Simulation summary

slab model of the monoclinic ZrO2 (111) surface (P21/c, free-standing, 6 cation layers), Al-doped in the first subsurface cation layer, 2 Al on Zr sites and 1 oxygen vacancy per 49 Å², unpassivated by r²SCAN on r²SCAN+rVV10 geometries (remark: the same calculation in r2SCAN+rVV10 missed its lab check) → E_seg (referenced to the film center, negative if favorable) -0.486 eV per Al